Calculated properties

crystal & space group & case & theory & computed band gap [eV] \\
\hline
RbCl3 (rubidium chloride) & R-3m & on the lattice of KCl3 & DFT (LDA) & 2.48 \\